Calculated properties

rev-vdW-DF2 predicts that an ordered monolayer of the carboxylic acid C7HF5O2 (R-COOH → RCOO* + H*, R = pentafluorophenyl, H* on a surface anion) on adsorbate-free monoclinic ZrO₂(1̄11) surface (remark: this kind of calculation missed its lab check) has an energetically most favourable coverage on a per-molecule basis, of 2.25 and 3.38 of 2.25 molecules/nm².

BEEF-vdW on rev-vdW-DF2 geometries predicts that an ordered monolayer of the sulfonic acid C8H18O3S (R-SO3H → RSO3* + H*, R = octyl, H* on a surface anion) on pristine (010) surface of β-Ga₂O₃ (remark: this kind of calculation missed its lab check) has a coverage Γ of lowest E per molecule (tested at 1.46, 2.91 and 4.37) of 1.46 molecules/nm².

rev-vdW-DF2 predicts that an ordered monolayer of the thiol C8H18S (R-SH → RS* + ½ H2, R = octyl) on pristine (110) face of NiAl (remark: this kind of calculation missed its lab check) has an energetically most favourable coverage on a per-molecule basis, of 3.46 and 4.33 of 3.46 molecules/nm².